Simulation summary

compound  space group  theory  result
Y2Ir3PdGe4  P-4m2  DFT-r2SCAN  interband ε2 at 3 eV 9.1; interband ε2 at 5 eV 7.4
Ba2PdCuBi2  P-6m2  r2SCAN+rVV10  interband ε2 at 0.5 eV 8.4; interband ε2 at 0.75 eV 8.7; interband ε2 at 1 eV 17; interband ε2 at 1.25 eV 7.7; interband ε2 at 1.5 eV 8.8; interband ε2 at 2 eV 11